Computed values

At the PBE+rVV10L level, 4H-silicon carbide (remark: doubtful: it includes the strain energy of another functional's geometry) shows a relative energy E_rel (reference: R3m structure) of -0.14 meV atom⁻¹.